PBEsol run on tetragonal Sc2CH2 (space group I-4m2, #119) finished: density = 2.063 g/cm³, mean distance to the nearest neighbour = 2.019 Å, lattice constant a = 3.834 Å, lattice constant c = 11.38 Å, mean distance from the Sc site to its 5 nearest neighbours = 2.082 Å
HSE06@PBE run on tetragonal ordered Zr0.5Hf0.5O2 (space group I4_1/a, #88) finished: computed smallest direct gap = 6.279 eV
WC run on tetragonal RhAl3 (space group P4/mmm, #123) finished: density of states within about 0.2 eV of the Fermi level = 0.400 states/eV per atom, mean Fermi velocity = 7.286 10⁵ m/s
PBE run on FeRuCo3Ni3 (space group P-4m2) finished: density of states within about 0.2 eV of the Fermi level = 1.181 states/eV per atom, spin polarisation near the Fermi level = -17.76 %, largest spin moment on one atom = 2.742 μB
rSCAN run on HfSi3C2Ge2 (space group P3m1) (remark: doubtful) finished: density of states within about 0.2 eV of the Fermi level = 0.094 states/eV per atom
PBEsol run on rock-salt TiC finished: lattice constant a = 4.295 Å, density = 5.021 g/cm³, mean distance to the nearest neighbour = 2.147 Å, shortest distance from Ti to its first shell of neighbours = 2.147 Å, longest distance from Ti to its first shell of neighbours = 2.147 Å; vs expt.: a = 4.328 Å (B1 (NaCl), MC_x), density = 4.9 g/cm³ (cubic)
PBE run on Ti3Hf2C2N3 (space group R3m) finished: lattice constant a = 3.134 Å, lattice constant c = 38.03 Å, density = 8.728 g/cm³, mean distance to the nearest neighbour = 2.189 Å, shortest distance from Ti to its first shell of neighbours = 2.150 Å, longest distance from Ti to its first shell of neighbours = 2.204 Å
revPBE run on rhombohedral NiO (space group R-3m, #166) (remark: doubtful: the k-points may have missed a band edge, or a crossing of bands) finished: mean electron effective mass = 1.01 m_e
CHGNet 0.3.0 (machine-learned potential) run on α-quartz GeO2 (space group P3221), +0.75% biaxial strain in the (11-20) plane finished: energy relative to the unstrained cell = 0.333 meV/atom, mean in-plane stress, positive in tension = 0.484 GPa
PBE run on orthorhombic NbW2MoC4 (space group Cmm2, #35) finished: formation energy = -0.2 eV/atom
PBE+D3(BJ) run on orthorhombic ordered W0.75Mo0.25Se2 (space group Pmm2, #25), +1.5% axial strain in the [010] direction finished: hole mass (harmonic mean over directions) = 0.925 m_e, energy relative to the unstrained cell = 0.731 meV/atom, uniaxial stress, positive in tension = 0.863 GPa
LDA run on trigonal ordered Sc0.25Al0.75N (space group P3m1, #156) finished: volume = 11 Å³/atom
LDA run on tetragonal NbGa3 (space group I4/mmm, #139) finished: density of states within about 0.2 eV of the Fermi level = 0.154 states/eV per atom
LDA run on monoclinic Y2Sc4InN7 (space group Cm, #8), -1.5% axial strain in the [100] direction finished: lattice constant a = 13.93 Å, lattice constant b = 3.255 Å, lattice constant c = 7.936 Å, density = 5.679 g/cm³, mean distance to the nearest neighbour = 2.217 Å, shortest distance from Sc to its first shell of neighbours = 2.173 Å
SevenNet-0+D3(BJ) (machine-learned potential) run on rock-salt CdS finished: formation energy = -0.6 eV/atom; vs expt.: CdS (hexagonal, P63mc): formation enthalpy = -161.9 kJ/mol, or -0.839 eV/atom
LDA run on orthorhombic ScB3N4 (space group Imm2, #44) finished: formation energy = -0.8 eV/atom